compound, case, method, remark, result
"Ge–H bond-breaking reaction of Ge(SiH3)2(OH)–H, a cluster model for SiGe, with OH⁻(aq)", "plus 3 explicit H2O, etchant conc. 1 M, proceeding associatively on a path other than the lowest found", PBE0-D3(BJ)/SMD//B3LYP-D4, this method missed its lab check; ωB97M-V's barriers for Ge and SiGe are far above those from measured etch rates, "free energy of activation ΔG_act (25 °C, max. rise from reactants or any prior minimum) 99.4 kJ mol⁻¹"
the aqueous cleavage of the Si-N bond of Si(NH2)3-NHSiH3 (a cluster model of silicon nitride) by HF with H3PO4, "3 further explicit waters, etchant at 1 mol/L, its parts already together, an alternative to the lowest path found, associative path", r2SCAN-D4/SMD//B3LYP-D4, this method missed its lab check; the vibrations don't confirm a saddle; ωB97M-V's Si-N barriers are far below those from measured etch rates, "free energy of activation ΔG_act (25 °C, max. rise from reactants or any prior minimum) 97.1 kJ mol⁻¹"
Si–H bond-breaking reaction of the model silicon cluster Si(SiH3)3-H with HF2⁻ in water, "extra explicit waters: 3, etchant: 1 M, mechanism: associative", ωB97M-V/C-PCM//B3LYP-D4, this method missed its lab check, "free energy of activation ΔG_act (25 °C, max. rise from reactants or any prior minimum) 92.3 kJ mol⁻¹; log₁₀(k_TST/s⁻¹) per bond (25 °C, [etchant] = 1 M) -3.4"
the aqueous cleavage of the Si-N bond of Si(NH2)2F-NHSiH3 (a cluster model of silicon nitride) by OH⁻, "4 further explicit waters, etchant at 1 mol/L, an alternative to the lowest path found, associative path", PBE0-D3(BJ)/SMD//B3LYP-D4, this method missed its lab check; ωB97M-V's Si-N barriers are far below those from measured etch rates, "free energy of activation ΔG_act (25 °C, max. rise from reactants or any prior minimum) 56.8 kJ mol⁻¹"
cleavage of the Si–O bond by aqueous OH⁻ in the Si(OH)3-OSiH3 cluster model of SiO2, "no further explicit waters, etchant at 1 mol/L, associative path", ωB97M-V/C-PCM//B3LYP-D4, "this method missed its lab check; with so few waters the separated reactants lie too high, so the etchant seems too reactive", "free energy of activation ΔG_act (25 °C, max. rise from reactants or any prior minimum) 48.6 kJ mol⁻¹; log₁₀(k_TST/s⁻¹) per bond (25 °C, [etchant] = 1 M) 4.3"
"aqueous cleavage of the Zn-O bond of Zn(OH)(H2O)2-OIn(OH)2(H2O) (a cluster model of an oxide of In, Ga, Zn or Sn, such as IGZO or ITO) by oxalic acid", "3 additional explicit waters, etchant concentration 1 mol L⁻¹, via initial coordination of the entering ligand to the metal, not the lowest route located", ωB97M-V/SMD//B3LYP-D4, "this method missed its lab check; the vibrations don't confirm a saddle; the metal has fewer neighbors than in many solids, so may react far more easily than its film; the metal may hold too few waters; ωB97M-V's barriers on metals are below measured ones; forms with a further bridge, which can be much lower, were left out", "free energy of activation ΔG_act (25 °C, max. rise from reactants or any prior minimum) 44.8 kJ mol⁻¹"
aqueous-phase scission of the Si-C linkage by HF2⁻ in the SiF3-CH3 cluster representing an organosilicate low-κ dielectric, "1 further explicit water, etchant at 1 mol/L, associative path", DLPNO-CCSD(T)/CBS//B3LYP-D4 plus ωB97M-V/SMD solvation, "this method missed its lab check; B3LYP-D4 and ωB97M-V disagree, so the saddle may be misplaced; with so few waters the separated reactants lie too high, so the etchant seems too reactive", "free energy of activation ΔG_act (25 °C, max. rise from reactants or any prior minimum) 133.3 kJ mol⁻¹; log₁₀(k_TST/s⁻¹) per bond (25 °C, [etchant] = 1 M) -10.6"
cleavage of the Al–Sb bond by aqueous OH⁻ in the Al(OH)2(H2O)-SbH2 cluster model of AlSb, "hydrolytic pathway, 1 M etchant, 3 added explicit waters", PBE0-D3(BJ)/SMD//B3LYP-D4, "this method missed its lab check; the metal has fewer neighbors than in many solids, so may react far more easily than its film; the metal may hold too few waters; ωB97M-V's barriers on metals are below measured ones", "free energy of activation ΔG_act (25 °C, max. rise from reactants or any prior minimum) 9.4 kJ mol⁻¹; log₁₀(k_TST/s⁻¹) per bond (25 °C, [etchant] = 1 M) 11.1"
Si–O scission in SiO2 by F⁻(aq) with NH4⁺(aq) (cluster model: Si(OSiH3)3-OH), "with 3 extra water molecules treated explicitly, 1 mol L⁻¹ preassembled etchant, via an associative pathway", r2SCAN-D4/SMD//B3LYP-D4, this method missed its lab check, "free energy of activation ΔG_act (25 °C, max. rise from reactants or any prior minimum) 66.1 kJ mol⁻¹; decadic logarithm of the Eyring–Polanyi rate per bond in s⁻¹ at 25 °C with the pre-formed etchant complex at 1 mol dm⁻³ 1.2"
"the aqueous cleavage of the Si-C bond of Si(OH)3-CH2OH (a cluster model of a low-k film, as made or after a plasma) by water", "3 further explicit waters, in pure water, associative path", LC-ωPBE-D3(BJ)/SMD//B3LYP-D4, this method missed its lab check, "free energy of activation ΔG_act (25 °C, max. rise from reactants or any prior minimum) 182.6 kJ mol⁻¹; log10 of the Eyring rate constant per bond (s⁻¹) in pure water at 25 °C -19.2"
"rupture of the Si–O bond of Si(OSiH3)2(OH)-OSiH3 (a molecular model of SiO2) on water attack assisted by 1,2-diaminoethane in aqueous medium", "plus 3 explicit H2O, etchant conc. 1 M, proceeding associatively on a path other than the lowest found", LC-ωPBE-D3(BJ)/SMD//B3LYP-D4, this method missed its lab check, "free energy of activation ΔG_act (25 °C, max. rise from reactants or any prior minimum) 52.4 kJ mol⁻¹"
the aqueous cleavage of the B-O bond of [B(OH)F2-OSiH3]⁻ (a cluster model of borosilicate glass) by OH⁻, "3 further explicit waters, etchant at 1 mol/L, dissociative path", ωB97M-V/C-PCM//B3LYP-D4, this method missed its lab check; continuum solvation is poor at so high a charge, "free energy of activation ΔG_act (25 °C, max. rise from reactants or any prior minimum) 94.7 kJ mol⁻¹; log₁₀(k_TST/s⁻¹) per bond (25 °C, [etchant] = 1 M) -3.8"